An In atom (bonded to 6 O at 2.05 to 2.56 Å) in amorphous InGaZnO4 (cooled at 3 K/ps) (defect-free, quenched sample 3) was studied in LAK on r2SCAN geometries (remark: such values missed their lab check, which had only other elements; a learned potential made the glass), where its quadrupole coupling C_Q of ¹¹⁵In equals -379 MHz.